DFT results

- AgTlS2 (#12): r²SCAN cell volume per atom 20.7 Å^3/atom